Compound & Space group & Case & Method & Result \\
\hline
YBiO4 & I41/amd & -2.4% biaxial strain in the (001) plane & r²SCAN & calculated minimum direct band gap 1.333 eV \\
Ca$_2$RuO$_4$ & Cmce & - & PBEsol & net spin moment 0.17 μB/atom \\
C$_{16}$H$_4$Cl$_4$N$_4$ & P$\bar{1}$ & - & rVV10 & calculated bandgap 1.55 eV \\
Li$_6$UO$_6$ & R$\bar{3}$m & (0001) plane strained biaxially by +3%, remaining dimensions unchanged & r²SCAN & minimum optical phonon frequency ω$_{min}$ at the Γ point (imaginary modes negative) 88.31 cm⁻¹; average ε$_∞$ 3.008; static refractive index n(0) averaged over directions 1.734; birefringence (n$_e$ − n$_o$) -0.076 \\